compound  space group  case  functional  result
CoMo2S4  C2/m  double counting: fixed, kelvin: 600  PBEsol+DMFT at 600 K with a fixed double counting, paramagnetic  paramagnetic DMFT band gap 0.0 eV; DMFT persistent local moment 1.40 μ_B; DMFT local moment μ_loc (instantaneous) 1.76 μ_B
RuNb3O10  I4/mmm  double counting: following, bands: pbesol, kelvin: 600  PBEsol+DMFT at 600 K, paramagnetic  paramagnetic DMFT band gap 0.0 eV; DFT+DMFT mass enhancement factor 1.49; electronic specific heat coefficient γ per formula unit from dynamical mean-field theory 22.7 mJ/(mol K²); maximum single-axis long-lived local moment of the paramagnetic phase from DMFT 0.67 μ_B; maximum instantaneous local moment along a single axis (DMFT) 1.74 μ_B